compound & symmetry & case & method & result \\
\hline
monoclinic CsAgH$_{4}$SO$_{5}$ & Cm, No. 8 & - & MACE-MPA-0 (machine-learned potential) & lowest optical phonon at the zone centre (negative if imaginary) -100.6 cm⁻¹ \\
orthorhombic Ag$_{6}$InSn & Pmm2, No. 25 & +1.5% isotropic strain within the (100) plane & CHGNet 0.3.0 (machine-learned potential) & volume 20.3 Å³/atom \\